Simulation summary

crystal & space group & case & method & remark & electron effective mass [m_e] \\
\hline
C$_{2}$As$_{2}$F$_{12}$N$_{2}$Te$_{4}$ & No. 14 & at 4 GPa & r2SCAN+D3(BJ) & - & 1.07 \\
Na2Pt3O4 & Immm & - & PBEsol & doubtful & 0.93 \\